First-principles data

DFT (LDA) predicts that an atomically thin sheet of 1T-TiS<sub>2</sub> (1 layer) has an electronic DOS in a window of about ±0.2 eV centered on the Fermi energy of 0.208 states/eV per atom.
DFT-r2SCAN predicts that Ta<sub>3</sub>NiS<sub>6</sub> (No. 182) has an electronic DOS in a window of about ±0.4 eV centered on the Fermi energy of 0.359 states/eV per atom, a spin polarization near the Fermi level of 7.70 % and a highest spin magnetic moment among all atomic sites of 1.174 μ_B.
DFT-PBEsol predicts that TiMnO4 (Cccm) has a theoretical largest gap near E<sub>F</sub> of 0.652 eV and a theoretical energy gap between occupied and unoccupied states of 0.652 eV.
HSE12 gives the (10-10) facet of Sc<sub>2</sub>HfB<sub>6</sub> (No. 191) (18.8 Å film) an electronic DOS in a window of about ±0.2 eV centered on the Fermi energy of 0.206 states/eV per atom.
DFT-HSE06 predicts that a neutral Sr vacancy (16-fold site) in Li4Sr3Si2N6 (C2/m) (45-atom cell, from the pure elements) (remark: doubtful: it includes the strain energy of another functional's geometry) has a defect formation energy of 4.42 eV.
vdW-DF-C09 predicts that a neutral missing lanthanum atom in BaLaNO (No. 26) (32-atom cell) has a total spin moment m<sub>s</sub> of the cell of 3 μ_B and a highest spin magnetic moment among all atomic sites of 0.546 μ_B.
DFT-PBEsol predicts that the (111) surface of MoO2 (Fm-3m) (8.5 Å film) (remark: doubtful: two programs disagree under PBEsol) has a magnetic moment per atom of 0.67 Bohr magnetons per atom.
DFT-r2SCAN gives the (100) facet of Co<sub>2</sub>AgCu (No. 139) (3.6 Å film) a surface formation energy of 1.56 J m⁻².
DFT-PBEsol gives Ba<sub>2</sub>SrGe<sub>6</sub> (No. 71) an electronic DOS in a window of about ±0.2 eV centered on the Fermi energy of 0.324 states/eV per atom, a Voigt–Reuss–Hill shear modulus of 13.46 GPa, a Hill-averaged Young's modulus of 35.92 GPa, a ν (Hill average) of 0.334, an isotropic aggregate V<sub>P</sub> of 3.274 km s⁻¹ and a transverse elastic wave velocity in the polycrystal of 1.635 km s⁻¹.
DFT-PBEsol gives the (10-11) facet of Mn<sub>3</sub>Ge<sub>2</sub> (No. 166) (8.4 Å film) (remark: doubtful) an average distance from each atom to its closest neighbor of 2.402 Å, a film thickness (nucleus to nucleus) of 7.601 Å and a smallest interatomic separation of 2.340 Å.
DFT-PBEsol predicts that chlorine replacing oxygen in CaOF (No. 12) (1 in 8) has a substitution energy of 1.93 eV.
DFT (LDA) gives a neutral Se interstitial in Ta3MoS6Se2 (Imm2) (24-atom cell) an electronic DOS in a window of about ±0.4 eV centered on the Fermi energy of 0.362 states/eV per atom.
DFT-r2SCAN gives the (100) surface of CsRbCaCl4 (I4mm) (8.0 Å film) an EA of 0.96 eV.
r2SCAN+D3(BJ)-ATM gives hydrogen replacing oxygen (next to 1 Hf and 2 Zr) in HfZr<sub>2</sub>TiO<sub>8</sub> (No. 12) (1 in 24) a total spin moment m<sub>s</sub> of the cell of 1 μ_B and a highest spin magnetic moment among all atomic sites of 0.697 μ_B.
DFT-r2SCAN gives selenium replacing arsenic in Li<sub>3</sub>YAs<sub>2</sub> (No. 12) (1 in 8) an a of 7.298 Å, a lattice parameter b of 4.209 Å, a c-axis lattice parameter of 6.803 Å, an average of the 10 shortest interatomic distances from the doping site of 2.870 Å and a change in cell volume per atom of -0.311 %.
DFT-PBEsol gives Co<sub>2</sub>Ag<sub>2</sub>Cu<sub>3</sub> (No. 12) an electronic DOS in a window of about ±0.2 eV centered on the Fermi energy of 0.836 states/eV per atom, a spin polarization near the Fermi level of -63.55 % and a highest spin magnetic moment among all atomic sites of 1.630 μ_B.